First-principles data

r²SCAN+rVV10 predicts that URuSb [P-62m] (remark: the crystal is unstable) has an exothermicity of the reaction with ice of 3.59 eV per molecule.

r²SCAN gives NaMoSi2O6 [P-1] a largest atom-resolved magnetic moment of 1.12 Bohr magnetons and a saturation magnetisation μ_0M_s of 0.21 T.

r²SCAN gives LiHfTiO4 [Imma] a largest atom-resolved magnetic moment of 0.59 Bohr magnetons, a saturation magnetisation μ_0M_s of 0.00 T and a FM stabilisation energy against the most favourable competing order of -26 meV per magnetic atom.

GGA-PBE predicts that YNi12 [I4/mmm] has a total magnetic moment per atom of 0.4 μB per atom.